Simulation summary

Calculations on the reaction IrO(Cp)* → IrO* + (Cp)* on Ir(100) with rev-vdW-DF2 (remark: this method missed its lab check; an adsorbate's ring lies on the surface, and has nearly left its metal) yield a reaction barrier measured from the adsorbed reactant of 0.25 eV.